Computed values

We ran r2SCAN meta-GGA on ScZn5 [C2/m] and found that its product of resistivity and electron mean free path along the least favourable axis is 14.9 ×10⁻¹⁶ Ω m².

We ran r2SCAN meta-GGA on ScTi2Zn9 [R-3m] and found that its product of resistivity and electron mean free path along the least favourable axis is 19.5 ×10⁻¹⁶ Ω m² and its spin polarization of the current is -17 %.

We ran r2SCAN meta-GGA on Y6NiIr5 [Cmmm] and found that its product of resistivity and electron mean free path along the least favourable axis is 20.1 ×10⁻¹⁶ Ω m² and its spin polarization of the current is 41 %.

We ran r2SCAN meta-GGA on YCo6Si4 [P-6m2] and found that its product of resistivity and electron mean free path along the least favourable axis is 27.3 ×10⁻¹⁶ Ω m².

When ordered Ba0.5Sr0.5PdIn2 [Amm2] is calculated with r2SCAN meta-GGA, the product of resistivity and electron mean free path along the least favourable axis is 22.8 ×10⁻¹⁶ Ω m².

We ran r2SCAN meta-GGA on Hf2TiPd3 [Cmmm] and found that its product of resistivity and electron mean free path along the least favourable axis is 13.3 ×10⁻¹⁶ Ω m².

When MgMn5S8 [I-4m2] is calculated with r2SCAN meta-GGA, the product of resistivity and electron mean free path along the least favourable axis is 60.6 ×10⁻¹⁶ Ω m² and the spin polarization of the current is 9 %.

When CaCuIn5 [P4/mmm] is calculated with r2SCAN meta-GGA, the product of resistivity and electron mean free path along the least favourable axis is 13.5 ×10⁻¹⁶ Ω m².

When LaNiAuSn2 [P4/nmm] is calculated with r2SCAN meta-GGA, the product of resistivity and electron mean free path along the least favourable axis is 25.3 ×10⁻¹⁶ Ω m².

When Sb2Se [P2_1/m] is calculated with r2SCAN+rVV10, the product of resistivity and electron mean free path along the least favourable axis is 500 ×10⁻¹⁶ Ω m².

We ran r2SCAN meta-GGA on Ni4Cu9Al11 [Cmmm] and found that its product of resistivity and electron mean free path along the least favourable axis is 22.8 ×10⁻¹⁶ Ω m².

When MgCu3 [P6_3/mmc] is calculated with r2SCAN meta-GGA, the product of resistivity and electron mean free path along the least favourable axis is 10.7 ×10⁻¹⁶ Ω m².

We ran r2SCAN meta-GGA on MnPd9Te2 [P4/mmm] and found that its product of resistivity and electron mean free path along the least favourable axis is 40.7 ×10⁻¹⁶ Ω m² and its spin polarization of the current is -3 %.

We ran r2SCAN meta-GGA on Rb2K3TeO6 [C2/m] and found that its product of resistivity and electron mean free path along the least favourable axis is 150 ×10⁻¹⁶ Ω m² and its spin polarization of the current is -100 %.

We ran r2SCAN meta-GGA on ScPd9Cu2 [P4/mmm] and found that its product of resistivity and electron mean free path along the least favourable axis is 13.9 ×10⁻¹⁶ Ω m².

We ran r2SCAN meta-GGA on HfVCo [Imma] and found that its product of resistivity and electron mean free path along the least favourable axis is 16.4 ×10⁻¹⁶ Ω m².

When ordered Hf1.5Zr0.5Rh [P4mm] is calculated with r2SCAN meta-GGA, the product of resistivity and electron mean free path along the least favourable axis is 17.6 ×10⁻¹⁶ Ω m².

When Y6SbS4 [Cmcm] is calculated with r2SCAN meta-GGA, the product of resistivity and electron mean free path along the least favourable axis is 36.8 ×10⁻¹⁶ Ω m².

We ran r2SCAN meta-GGA on hexagonal Laves phase SmOs2 and found that its product of resistivity and electron mean free path along the least favourable axis is 11.9 ×10⁻¹⁶ Ω m².

We ran r2SCAN meta-GGA on ordered YIn0.25Al0.75 [P4/mmm] and found that its product of resistivity and electron mean free path along the least favourable axis is 52.1 ×10⁻¹⁶ Ω m².

We ran r2SCAN meta-GGA on LaPdZnGe2 [I-4m2] and found that its product of resistivity and electron mean free path along the least favourable axis is 23.1 ×10⁻¹⁶ Ω m².

We ran r2SCAN meta-GGA on ordered Sc3AsSe1.5S0.5 [C2/m] and found that its product of resistivity and electron mean free path along the least favourable axis is 27.3 ×10⁻¹⁶ Ω m².

We ran r2SCAN meta-GGA on YMnCo [Imma] and found that its product of resistivity and electron mean free path along the least favourable axis is 22.1 ×10⁻¹⁶ Ω m² and its spin polarization of the current is 15 %.

When Pd5CuIn2 [Pbam] is calculated with r2SCAN meta-GGA, the product of resistivity and electron mean free path along the least favourable axis is 18.3 ×10⁻¹⁶ Ω m².